First-principles data

With G0W0 from r2SCAN, we obtain for NaGeSiN3 (P2_1, no. 4) a calculated E_g (G0W0) of 5.55 eV. Calculations on LiZnSnSbO6 (Pnn2) with G0W0 from r2SCAN yield a calculated E_g (G0W0) of 4.43 eV. With G0W0 from r2SCAN, we obtain for W2V2O11 (C2/m, no. 12) a calculated E_g (G0W0) of 2.34 eV. Calculations on gallium antimonate (GaSbO4) (I4_1md, no. 109) with G0W0 from r2SCAN yield a calculated E_g (G0W0) of 3.50 eV. With G0W0 from r2SCAN, we obtain for Li2Cs3GeAs3 (C2/m, no. 12) a calculated E_g (G0W0) of 1.84 eV. Calculations on GaO (R-3m) with G0W0 from r2SCAN yield a calculated E_g (G0W0) of 2.28 eV. Calculations on AlY3O6 (R-3, no. 148) with G0W0 from r2SCAN yield a calculated E_g (G0W0) of 6.99 eV. With G0W0 from r2SCAN, we obtain for CsSi3BP4 (Pbcm, no. 57) a calculated E_g (G0W0) of 2.30 eV. Calculations on NbTi3Hf2ZnBiO16 (P-1, no. 2) with G0W0 from r2SCAN yield a calculated E_g (G0W0) of 2.94 eV. Calculations on Sr4YBi2AlO12 (P-1) (against: water) with G0W0 from r2SCAN yield a calculated E_g (G0W0) of 3.52 eV. With G0W0 from r2SCAN, we obtain for HfScMgRb3O6 (P-6c2, no. 188) a calculated E_g (G0W0) of 6.49 eV. With G0W0 from r2SCAN, we obtain for AcLaN2 (Pmn2_1, no. 31) a calculated E_g (G0W0) of 1.54 eV. Calculations on ordered Ba0.5Sr0.5Be2N2 (P4/mbm, no. 127) with G0W0 from r2SCAN yield a calculated E_g (G0W0) of 3.06 eV. Calculations on francium oxide (Fr2O) (R-3m, no. 166) with G0W0 from r2SCAN yield a calculated E_g (G0W0) of 1.75 eV. Calculations on LaBa3LiTeO8 (Cmcm, no. 63) with G0W0 from r2SCAN yield a calculated E_g (G0W0) of 4.91 eV. Calculations on MgK2O2 (Ibam, no. 72) with G0W0 from r2SCAN yield a calculated E_g (G0W0) of 5.39 eV. With G0W0 from r2SCAN, we obtain for LiTlBa2Mg4W2O24P4 (C2/m, no. 12) a calculated E_g (G0W0) of 5.30 eV. With G0W0 from r2SCAN, we obtain for La2YAlO6 (Cmc21) a calculated E_g (G0W0) of 6.53 eV. With G0W0 from r2SCAN, we obtain for TlGeAsO6 (P321, no. 150) a calculated E_g (G0W0) of 2.65 eV. With G0W0 from r2SCAN, we obtain for Ga6SbIO14F2 (C2/m, no. 12) a calculated E_g (G0W0) of 3.23 eV. Calculations on Ge5O(AsO4)6 (R-3) with G0W0 from r2SCAN yield a calculated E_g (G0W0) of 6.11 eV. Calculations on Ti2GaNaO6 (Cmcm, no. 63) with G0W0 from r2SCAN yield a calculated E_g (G0W0) of 5.39 eV. Calculations on InZnAsSe (R3m, no. 160) with G0W0 from r2SCAN yield a calculated E_g (G0W0) of 1.15 eV. Calculations on NdCsTe2 (P6_3/mmc, no. 194) with G0W0 from r2SCAN (remark: 4f levels left out) yield a calculated E_g (G0W0) of 2.54 eV. Calculations on LiKO (P4/nmm, no. 129) with G0W0 from r2SCAN yield a calculated E_g (G0W0) of 6.10 eV. With G0W0 from r2SCAN, we obtain for Fr3SbTe3 (R3m) (atoms: as cut) a calculated E_g (G0W0) of 2.56 eV. Calculations on HfRaN2 (P4/nmm, no. 129) with G0W0 from r2SCAN yield a calculated E_g (G0W0) of 2.20 eV. Calculations on InBiLu2S6 (C2/m, no. 12) with G0W0 from r2SCAN yield a calculated E_g (G0W0) of 2.84 eV. Calculations on Ti2SrBa2O7 (I4/mmm, no. 139) with G0W0 from r2SCAN yield a calculated E_g (G0W0) of 3.74 eV. Calculations on Rb3HTe (Pm-3m, no. 221) with G0W0 from r2SCAN yield a calculated E_g (G0W0) of 4.71 eV. Calculations on Sc3Bi2SbO12 (P2/c, no. 13) with G0W0 from r2SCAN yield a calculated E_g (G0W0) of 3.19 eV. With G0W0 from r2SCAN, we obtain for ordered K0.125Na0.875PtAsS2 (P1, no. 1) (against: InP) a calculated E_g (G0W0) of 2.75 eV.